Calculated properties

formula	space group	case	theory	result
InGa2P3	P3m1	(0001)-plane biaxial strain: -1.5%	PBEsol	hole mass (harmonic mean over directions) 0.212 m_e
Co2CTe	Pmn21	-	RPBE	density of states within about 0.2 eV of the Fermi level 0.658 states/eV per atom
Al3CuNi2	P4mm	+0.8% [001] uniaxial strain	PBEsol	lattice constant a 3.014 Å; lattice constant c 8.208 Å; density 5.834 g/cm³; mean distance to the nearest neighbour 2.449 Å; shortest distance from Ni to its first shell of neighbours 2.387 Å; longest distance from Ni to its first shell of neighbours 3.014 Å
Ge2Si	P3m1	-	PBEsol	hole mass (harmonic mean over directions) 0.102 m_e